Simulation summary

Crystal  Symmetry  System  Theory  Remark  Result
V3Ru2Ir  C2/m  on the lattice of V3Co2Ir  r2SCAN meta-GGA  -  lowest optical phonon at the zone centre (negative if imaginary) 97.68 cm⁻¹
Ag2ScGe  P4/mmm  -  DFT-LDA  -  lowest optical phonon at the zone centre (negative if imaginary) 69.44 cm⁻¹
cubic Ni4Sn5Ge3  P-43m, cubic  -  r2SCAN meta-GGA  -  lowest optical phonon at the zone centre (negative if imaginary) 59.07 cm⁻¹
tetragonal LaAuZn2Sn  I4mm, tetragonal  -  r2SCAN meta-GGA  -  lowest optical phonon at the zone centre (negative if imaginary) 34.07 cm⁻¹
tetragonal Ba2TlVO6  I4/m, tetragonal  on the lattice of Ba2TlNbO6  HSE06 hybrid DFT  doubtful  lowest optical phonon at the zone centre (negative if imaginary) -162.3 cm⁻¹
monoclinic Ag2HgGeS3Te  Cm, monoclinic  +3% biaxial strain in the (001) plane, other dimensions held  DFT (PBEsol)  -  lowest optical phonon at the zone centre (negative if imaginary) 25.27 cm⁻¹
tetragonal Sr4GeS5  I4, tetragonal  at 4 GPa  r2SCAN meta-GGA  -  lowest optical phonon at the zone centre (negative if imaginary) 40.09 cm⁻¹
tetragonal MnRe3Ga4Si4  I4mm, tetragonal  -1.5% uniaxial strain along [110]  r2SCAN meta-GGA  -  lowest optical phonon at the zone centre (negative if imaginary) 108.5 cm⁻¹
rhombohedral CsBrF6  R-3m, rhombohedral  +1.5% biaxial strain in the (11-20) plane  DFT-LDA  -  lowest optical phonon at the zone centre (negative if imaginary) 48.07 cm⁻¹
α-GeSe  Pnma  -  BEEF-vdW  -  lowest optical phonon at the zone centre (negative if imaginary) 17.26 cm⁻¹
cubic LiYCu4  F-43m, cubic  -  DFT (PBEsol)  -  lowest optical phonon at the zone centre (negative if imaginary) 129.3 cm⁻¹
hexagonal Ti2PtPdGa2  P-6m2, hexagonal  at 8 GPa  HSE06 hybrid DFT  -  lowest optical phonon at the zone centre (negative if imaginary) 68.07 cm⁻¹
Y2ScInN4  Pmm2  -  DFT (PBEsol)  -  lowest optical phonon at the zone centre (negative if imaginary) 103.5 cm⁻¹
cubic HfPdAgCd  F-43m, cubic  -  HSE06 hybrid DFT  -  lowest optical phonon at the zone centre (negative if imaginary) 93.74 cm⁻¹
rhombohedral Hf3N4  R-3m, rhombohedral  -  r2SCAN meta-GGA  -  lowest optical phonon at the zone centre (negative if imaginary) 60.60 cm⁻¹; mean lattice thermal conductivity at 300 K 7.296 W/(m K); lattice thermal conductivity across the c axis at 300 K 8.194 W/(m K); lattice thermal conductivity along the c axis at 300 K 5.498 W/(m K); mean lattice thermal conductivity at 300 K with a single isotope of each element 7.315 W/(m K)
rhombohedral In3GaSe3S  R3m, rhombohedral  -  HSE06+D3(BJ)  -  lowest optical phonon at the zone centre (negative if imaginary) 22.22 cm⁻¹
cubic V2WMo  Fm-3m, cubic  at 3 GPa  DFT (PBEsol)  -  lowest optical phonon at the zone centre (negative if imaginary) 199.6 cm⁻¹
rhombohedral HfNb4  R-3m, rhombohedral  -  DFT (PBEsol)  -  lowest optical phonon at the zone centre (negative if imaginary) 106.6 cm⁻¹
orthorhombic CaSbNO2  Ima2, orthorhombic  on the lattice of SrSbNO2  MACE-MPA-0+D3(BJ) (machine-learned potential)  -  lowest optical phonon at the zone centre (negative if imaginary) -150.5 cm⁻¹
orthorhombic TaMo5  Cmmm, orthorhombic  -  HSE06 hybrid DFT  -  lowest optical phonon at the zone centre (negative if imaginary) 163.6 cm⁻¹
Ga3AsSb2  P63mc  -  r2SCAN meta-GGA  -  lowest optical phonon at the zone centre (negative if imaginary) 31.72 cm⁻¹; mean lattice thermal conductivity at 300 K 19.14 W/(m K); lattice thermal conductivity across the c axis at 300 K 21.55 W/(m K); lattice thermal conductivity along the c axis at 300 K 14.33 W/(m K); mean lattice thermal conductivity at 300 K with a single isotope of each element 19.54 W/(m K)
rhombohedral RbKNb2O6  R3m, rhombohedral  -  DFT (PBEsol)  -  lowest optical phonon at the zone centre (negative if imaginary) 149.1 cm⁻¹; mean electronic relative permittivity 5.441; long-wavelength refractive index (mean over directions) 2.333; birefringence (extraordinary less ordinary index) -0.108
Cs2MgSiS4  I-42m  -  PET-OMAD-S (machine-learned potential)  -  lowest optical phonon at the zone centre (negative if imaginary) 36.26 cm⁻¹
tetragonal Sn2CuIn  P4/mmm, tetragonal  -  HSE06 hybrid DFT  -  lowest optical phonon at the zone centre (negative if imaginary) -43.36 cm⁻¹